gas-phase dissociation Ge(NMe2) → Ge + NMe2
functional: CCSD(T)//ωB97X-D3(BJ)
remark: not checked against measurements; an atom's spin-orbit lowering may be too small
bond strength (BDE, 0 K): 3.23 eV

gas-phase dissociation In(OMe)3 → In(OMe)2 + OCH3
functional: B2GP-PLYP-D3(BJ)//ωB97X-D3(BJ)
remark: not checked against measurements
bond strength (BDE, 0 K): 2.83 eV